DFT results

When Re on Sn's site in rutile SnO2 in P42/mnm (charge +2, spin 1/2, about D2h symmetry, nucleus: Sn with 6 O at 2.04 to 2.14 Å, 3.22 Å from the atom with the most spin, mean of 2 alike) is calculated with hybrid DFT (HSE06) (remark: the isotropic part lacks core polarization), the principal ¹¹⁹Sn hyperfine value (smallest in size) is -849 MHz, the principal ¹¹⁹Sn hyperfine value (middle in size) is -854 MHz and the principal ¹¹⁹Sn hyperfine value (largest in size) is -919 MHz.